Simulation summary

Q: What does r2SCAN+rVV10 give for one P atom on free-standing monolayer 1H-MoS2 with two S vacancies, one in each face and as close as they can be (at the transition state for passing through) (remark: bonds of the sheet break open)?
A: The harmonic wavenumber of the guest with the sheet held still (highest mode) is 517 cm-1, the harmonic wavenumber of the guest with the sheet held still (2nd highest mode) is 476 cm-1 and the harmonic wavenumber of the guest with the sheet held still (3rd highest mode, negative if imaginary) is -303 cm-1.

Q: What does r2SCAN+rVV10 give for a single Br atom on free-standing monolayer h-BN with a four-atom hole (one N and its three neighbours) whose 6 edge atoms are each terminated by one H (at the transition state for passing through) (remark: within the noise)?
A: The harmonic wavenumber of the guest with the sheet held still (3rd highest mode, negative if imaginary) is -52 cm-1.

Task: estimate the r2SCAN+rVV10 result for one NH3 molecule on free-standing monolayer h-BN with a pyrene-shaped 16-atom pore (four fused rings) whose 10 edge atoms are each terminated by one H (the relaxed defect's two sides differ, and one is called the upper, at the transition state for passing through).
Answer: harmonic wavenumber of the guest with the sheet held still (7th highest mode) 200 cm-1, harmonic wavenumber of the guest with the sheet held still (8th highest mode) 131 cm-1 and imaginary wavenumber along the path with the sheet held still 137 cm-1